Calculated properties

## gas-phase reaction CH3CH2I → C2H5 + I
optB88-vdW//PBE0-D3(BJ) results
reaction enthalpy at 298 K: 227.0 kJ/mol